Simulation summary

Within r2SCAN, hexagonal Au3La7 (P63mc) is found to have an energy of formation of -0.57 eV per atom. triclinic Re2Se3S (P-1) was studied in HSE06, where its volume equals 23.1 Å³ per atom. monoclinic Zn8Cd7GdAsTe7Se8 (Cm) was studied in r²SCAN+rVV10 (remark: the magnetic order is undecided), where its lead of parallel spins over the best other order equals -1 meV per magnetic atom. tetragonal ScGeSe (P4/nmm) was studied in r2SCAN, where its net moment equals 0.00 μB per atom. Within PBEsol, cubic Ti4C3N (Pm-3m) is found to have a shear modulus of 208 GPa and a Young's modulus of 500 GPa. Within r²SCAN+rVV10, orthorhombic TiSb2(110) surface (Pnnm) is found to have a work function of 4.78 eV. CsNi30Sn6Te12 (Cmmm) was studied in r²SCAN+rVV10, where its density equals 6.89 g/cm³, its energy above competing phases equals 26 meV/atom, its cohesive energy equals 4.28 eV/atom and its states at Fermi level equals 0.47 per eV per atom. K2PdSe2 (Immm) was studied in r²SCAN+rVV10, where its energy of formation equals -1.05 eV per atom.